formula  symmetry  system  method  remark  result
CaCu4Al7Pb intermetallic  P1  far pair  HSE06  doubtful: the cells may differ in a second way, such as a distortion that only some of them made, so their differences needn't come from the stated change  density of states within about 0.4 eV of the Fermi level 0.235 states/eV per atom
cesium vanadium selenide (CsV5Se8)  C2/m  antimony substituting for selenium (Sb_{Se}) (site 4 of 4), 1 in 24  PBEsol  doubtful  density of states within about 0.4 eV of the Fermi level 0.642 states/eV per atom; spin polarisation near the Fermi level 38.38 %; net spin moment of the cell 15.56 μB; largest spin moment on one atom 1.701 μB
HfNi2As2  P-3m1  neutral Hf vacancy, 30-atom cell  PBEsol  -  density of states within about 0.4 eV of the Fermi level 0.634 states/eV per atom
Ta3W3Mo2  Amm2  neutral Mo vacancy (next to 2 Mo, 4 Ta and 2 W), 32-atom cell  r2SCAN  -  density of states within about 0.4 eV of the Fermi level 0.655 states/eV per atom
LaPt2Al3 intermetallic  P6/mmm  neutral platinum-on-aluminum antisite defect (PtAl), 36-atom cell  PBEsol  -  density of states within about 0.4 eV of the Fermi level 0.533 states/eV per atom
Ba2Pt4Cu5Au intermetallic  Cmmm  -  PBEsol  -  density of states within about 0.4 eV of the Fermi level 0.429 states/eV per atom; shear modulus (Hill average) 45.64 GPa; Young's modulus (Hill average) 121.5 GPa; highest zone-centre vibration of the computed cell 244.4 cm⁻¹; energy of mixing from BaPt2Au3 and BaPt2Cu3 in the P6/mmm structure -9.553 meV/atom; Poisson's ratio (Hill average) 0.331
Sc2Ni3Sn2  R3m  -  r2SCAN  -  density of states within about 0.4 eV of the Fermi level 0.646 states/eV per atom
BaCo2Ga9 intermetallic  P6/mmm  neutral nitrogen interstitial (N_{i}), 24-atom cell  PBEsol  -  density of states within about 0.4 eV of the Fermi level 0.271 states/eV per atom
lanthanum copper manganese germanide (La2Cu3MnGe4)  P-4m2  neutral missing lanthanum atom (VLa), 30-atom cell  BEEF-vdW  -  density of states within about 0.4 eV of the Fermi level 0.452 states/eV per atom; spin polarisation near the Fermi level 8.29 %; net spin moment of the cell 10.53 μB; largest spin moment on one atom 3.491 μB
HfPt3Pd4 intermetallic  C2/m  -  HSE06  -  density of states within about 0.4 eV of the Fermi level 0.532 states/eV per atom
ZrRuSb  F-43m  Pb substituting for Sb, 12.5% Pb  MGGAC  -  density of states within about 0.4 eV of the Fermi level 1.069 states/eV per atom
Hf3AuCu2Zn3  P31m  neutral Cu vacancy, 27-atom cell  HSE12s  -  density of states within about 0.4 eV of the Fermi level 0.565 states/eV per atom